Computed values

LDA gives SrAuGe2 in Cmcm a density of states N(E) averaged over approximately E_F ± 0.2 eV of 0.380 states/eV per atom.
PBEsol+D3(BJ) gives Mg₂Al₂Se₅ in P-3m1 (under an applied pressure of 1 GPa) a hole conductivity effective mass (directional harmonic mean) of 0.591 mₑ.
PBEsol predicts that cubic Mn3Ga in Fm-3m has a lattice constant a of 5.707 Å, a density ρ of 8.380 g cm⁻³, an average nearest-neighbor distance ⟨d_NN⟩ of 2.471 Å, a shortest bond length from Ga to its first coordination sphere of 2.471 Å and a distance from gallium to the furthest atom in its first coordination sphere of 2.471 Å. In experiments on Mn3Ga (D0_3, Fm-3m), a = 5.91 Å (cubic, out-of-plane parameter, film on V (001)). In experiments on Mn3Ga (tetragonal, I4/mmm), the density is 7184 kg/m³ (300 K, from X-ray cell).
HSE06 predicts that SnSiO4 in F-43m has a theoretical E_gap of 5.0 eV.
PBEsol predicts that NaBaLaBr₆ in P3 (+0.5% (0001) biaxial strain) (remark: doubtful) has a hole conductivity effective mass (directional harmonic mean) of 0.826 mₑ.
HSE06 gives In₄GeO₃ in I4/mmm a density of states N(E) averaged over approximately E_F ± 0.2 eV of 0.247 states/eV per atom.
DD-PBE0 predicts that C₄H₄Br₂HgN₂ in C2/c has a theoretical minimum direct energy gap of 4.068 eV.
r2SCAN+D3(BJ) gives ZrPt2Se3Te3 in P3m1 an E_form of -0.6 eV atom⁻¹.
HSE03 gives CoRuCuAl₂ in P4mm a theoretical E_gap of 0.0 eV.
PBEsol predicts that ScFeC₂ in Amm2 (+1.6% (001) biaxial strain) has an orbital contribution to the magnetic moment of the most magnetic element of 0.026 Bohr magnetons, an E_strain of 4.541 meV per atom and a mean in-plane stress σ_∥ (positive = tensile) of 4.469 GPa.
PBEsol predicts that Rb₂CoF₆ in Fm-3m (ε_[001] = -3.6%, uniaxial) has a net magnetization of 0.1 μB/atom.
r2SCAN predicts that RhCo3Ni2Ga6 in I4/mmm (+1.5% biaxial strain in the (110) plane) has a lattice constant a of 4.092 Å, a unit cell dimension c of 17.72 Å, a density ρ of 9.132 g cm⁻³, an average nearest-neighbor distance ⟨d_NN⟩ of 2.515 Å, a shortest bond length from Co to its first coordination sphere of 2.509 Å and a distance from cobalt to the furthest atom in its first coordination sphere of 2.549 Å.
r2SCAN+rVV10 gives RuAl2 in Fddd (-2% biaxial strain in the (001) plane) (remark: doubtful: the gap is so narrow that the bands may be crossed or inverted) a theoretical minimum direct energy gap of 1.371 eV.
MACE-MPA-0 (machine-learned potential) gives Ge₆Se₅ in C2/m (remark: without LO-TO splitting) a highest-frequency Γ mode without LO–TO splitting of 186 1/cm.
r2SCAN+rVV10 gives SnGeSeTe in Pm a shortest bond length from Ge to its first coordination sphere of 2.521 Å and a distance from germanium to the furthest atom in its first coordination sphere of 2.762 Å.
AM05 gives CaLa₂HfO₆ in R-3 (remark: doubtful: it includes the strain energy of another functional's geometry) an E_form of -3.3 eV atom⁻¹.